{"compound": "Co4NbTi", "space_group": "#216", "system": "under biaxial strain of +3.6% in the (111) plane, other dimensions fixed", "method": "PBEsol", "mean density of states in a window of roughly ±0.2 eV centred on EF [states/eV per atom]": 1.509, "spin polarisation of the electronic states near the Fermi level [%]": -20.33, "largest on-site spin moment [μB]": 0.714, "mean in-plane stress σ∥ (positive = tensile) [GPa]": 16.40}
{"compound": "NbS6Se2W3", "space_group": "#156", "method": "GFN1-xTB (tight binding)", "bulk elastic modulus [GPa]": 60}
{"compound": "LiMgAs", "space_group": "P4/nmm", "method": "PET-OMat-S (machine-learned potential)", "lowest Γ-point phonon frequency excluding acoustic modes (imaginary reported as negative) [cm^-1]": 108.1}
{"compound": "δ-CuTi", "system": "uniaxially strained by +3.6% along [100]", "method": "PET-OMat-S (machine-learned potential)", "E(ε) − E(0) [meV/atom]": -3.169, "applied uniaxial stress (σ > 0 for tension) [GPa]": -0.537}